Calculated properties

The (110) surface of chalcopyrite AgGaSe2 (space group I-42d) (8.4 Å film) was studied in r2SCAN meta-GGA, where its ionization energy equals 5.9 eV.
Pd3Ir (space group Pm-3m) was studied in DFT (PBE), where its incompressibility equals 211 GPa.